Calculated properties

| formula | symmetry | system | method | result |
|---|---|---|---|---|
| Zr5AgSb3 | P6_3/mcm | - | r²SCAN | Δa/a (%) per 1% ΔV/V 0.33; percent c-axis strain at 1% volumetric strain 0.34 |
| Bi2In4S9 | P2_1/m | - | r2SCAN+SOC | intrinsic thermopower at 900 K -614 uV/K |
| Y2C3 | I-43d | holes | HSE06+SOC | max. power factor/τ (T = 300 K) 6.2 ×10¹⁰ W/(m K² s); max. power factor/τ (T = 600 K) 7.7 ×10¹⁰ W/(m K² s); max. power factor/τ (T = 900 K) 4.4 ×10¹⁰ W/(m K² s) |
| Ba3In2P4 | C2/c | - | r2SCAN+rVV10 | root mean square displacement (RMSD) of Ba along the crystallographic a axis at 298 K 0.109 Å; rms vibrational amplitude of Ba in the b direction at 298 K 0.105 Å; u_rms of Ba along c at 298 K 0.135 Å; root mean square displacement (RMSD) of In along the crystallographic a axis at 298 K 0.099 Å; rms vibrational amplitude of In in the b direction at 298 K 0.091 Å; u_rms of In along c at 298 K 0.104 Å |